GGA-PBEsol gives the band of the symmetric C-H stretch of CH2 bonded to C and N (3 modes per cell) at the reacting site after the step Si-H* + Hf(NEt2)4 → Si-Hf(NEt2)3* + HNEt2 on H–Si(100)(2×1) with one Si–H bond per dimer atom (1.2 nm² cell) (remark: not checked against measurements; the product may have lower forms; rough, from few k-points) an integrated IR absorption intensity per cell, summed over both in-plane polarisations of 190 km/mol. r2SCAN+rVV10 predicts that the band of the O-H stretch of hydrogen-bonded OH bonded to Si (one mode per cell) at the reacting site before the step B-O-H* + Hf(NMe2)4 → B-O-Hf(NMe2)3* + HNMe2 (earlier: BCl3 binds at O-H and loses Cl as HCl, then H2O replaces the grafted group's Cl with OH, releasing HCl (twice)) on α-cristobalite SiO2(101) with 4.9 single silanols per nm² (1.6 nm² cell) (remark: not checked against measurements) has an IR band intensity per simulation cell (electric field along the surface normal) of 50 km/mol.